Simulation summary

Calculations on Ca2LaInSe4 [P2/m] with r²SCAN+rVV10 yield a shear modulus of 24.3 GPa, a Young modulus of 62.3 GPa, a negative ratio of transverse to axial strain of 0.29, a density of 4.79 g/cc, a bulk modulus of elasticity of 48.3 GPa and an elastic anisotropy (universal index) of 1.8.
With r²SCAN+rVV10, we obtain for hafnium nitride iodide [R-3m, rhombohedral] a shear modulus of 28.1 GPa, a Young modulus of 71.9 GPa, a negative ratio of transverse to axial strain of 0.28, a density of 8.58 g/cc, a bulk modulus of elasticity of 42.6 GPa and an elastic anisotropy (universal index) of 4.8.